{"compound": "the reaction Ru(acac)2(CO)2(g) + Al(C2H5)3(g) → RuAl(s) + 3/2 CHCCCH(g) + 3 C2H4(g) + 6 CO(g) + 7 H2(g)", "system": "acac: acetylacetonate", "method": "CCSD(T) with measured sublimation enthalpies and rev-vdW-DF2's formation energy of the solid", "heat of reaction at 298 K (ΔH) [eV]": 12.55}
{"compound": "reaction Ni(acac)2(g) + 3/2 HCHO(g) → Ni(s) + 3 C2H2(g) + 11/2 CO(g) + 11/2 H2(g)", "system": "acac: acetylacetonate", "method": "CCSD(T) with measured sublimation enthalpies", "heat of reaction at 298 K (ΔH) [eV]": 10.21}
{"compound": "reaction of MoF6 gas with 2 Al(CH3)3 gas to form solid molybdenum, 2 AlF3(g) and 3 C2H6(g)", "method": "ωB97M(2) with measured sublimation enthalpies", "remark": "the same calculation in ωB97M-V missed its lab check", "heat of reaction at 298 K (ΔH) [eV]": -9.26}
{"compound": "reaction 5 TiCpCl3(g) + 23 SiH4(g) → Ti5Si3(s) + 5 cyclo[CH(SiH3)CHCHCHCH](g) + 15 SiH3Cl(g) + 16 H2(g)", "method": "ωB97M-V with measured sublimation enthalpies and rev-vdW-DF2's formation energy of the solid", "remark": "this method missed its lab check", "heat of reaction at 298 K (ΔH) [eV]": 1.41}
{"compound": "reaction 6 [AlH(CH3)2]2(g) + 1/2 [ScBr3]2(g) → Al3Sc(s) + 6 Al(CH3)3(g) + 3 Al(CH3)2Br(g) + 6 H2(g)", "method": "CCSD(T) with measured sublimation enthalpies and rev-vdW-DF2's formation energy of the solid", "heat of reaction at 298 K (ΔH) [eV]": 3.66}
{"compound": "reaction Ti(N(CH3)2)3Cp(g) + 2/3 Si3H8(g) → TiSi2(s) + CpH(g) + 3 CH3NCH2(g) + 11/3 H2(g)", "method": "ωB97M-V with measured sublimation enthalpies and rev-vdW-DF2's formation energy of the solid", "remark": "this method missed its lab check", "heat of reaction at 298 K (ΔH) [eV]": 2.61}
{"compound": "reaction ScCp2Cl(g) + 5/2 SiH3N(CH3)2(g) → ScSi(s) + 25/4 C2H4(g) + SiH3Cl(g) + 5/2 HCN(g) + 1/2 SiH4(g)", "method": "ωB97M(2) with measured sublimation enthalpies and rev-vdW-DF2's formation energy of the solid", "remark": "the same calculation in ωB97M-V missed its lab check", "heat of reaction at 298 K (ΔH) [eV]": 7.43}
{"compound": "reaction Rh(C2H4)2Cp(g) + 49/6 O3(g) → Rh(s) + 9 CO2(g) + 13/2 H2O(g)", "method": "ωB97M(2) with measured sublimation enthalpies", "remark": "the same calculation in ωB97M-V missed its lab check", "heat of reaction at 298 K (ΔH) [eV]": -69.24}
{"compound": "reaction Ru(EtCp)2(g) + 31/2 O2(g) → Ru(s) + 14 CO2(g) + 6 H2(g) + 3 H2O(g)", "method": "ωB97M-V with measured sublimation enthalpies", "remark": "this method missed its lab check", "heat of reaction at 298 K (ΔH) [eV]": -64.24}
{"compound": "reaction 2 Al(CH3)3(g) + WO2Cl2(g) → W(s) + 2 AlCl(g) + 2 CO(g) + 3 H2(g) + 4 CH3(g)", "method": "CCSD(T) with measured sublimation enthalpies", "heat of reaction at 298 K (ΔH) [eV]": 11.18}
{"compound": "reaction 5 MoH2Cp2(g) + 6 SiH3Cl(g) → Mo5Si3(s) + 10 CpH(g) + 3 SiCl2(g) + 9 H2(g)", "method": "ωB97M-V with measured sublimation enthalpies and rev-vdW-DF2's formation energy of the solid", "remark": "this method missed its lab check", "heat of reaction at 298 K (ΔH) [eV]": -1.30}
{"compound": "the reaction Ni(EtCp)2(g) + 3 Al(N(CH3)2)3(g) → NiAl3(s) + 23/2 C2H2(g) + 9 HCN(g) + 20 H2(g)", "method": "ωB97M(2) with measured sublimation enthalpies and rev-vdW-DF2's formation energy of the solid", "remark": "the same calculation in ωB97M-V missed its lab check", "heat of reaction at 298 K (ΔH) [eV]": 42.77}
{"compound": "the reaction Ir(hfac)(CO)2(g) + O2(g) → Ir(s) + CF3CHO(g) + 3/2 CF2O(g) + 7/2 CO(g)", "system": "hfac: hexafluoroacetylacetonate", "method": "CCSD(T) with measured sublimation enthalpies", "heat of reaction at 298 K (ΔH) [eV]": -1.83}
{"compound": "reaction Cu(P(CH3)3)(acac)(g) + 11/2 O3(g) → Cu(s) + CH3C(O)CHO(g) + P(CH3)3(g) + 2 CO2(g) + 11/2 O2(g) + 3/2 H2O(g)", "system": "acac: acetylacetonate", "method": "CCSD(T) with measured sublimation enthalpies", "heat of reaction at 298 K (ΔH) [eV]": -19.26}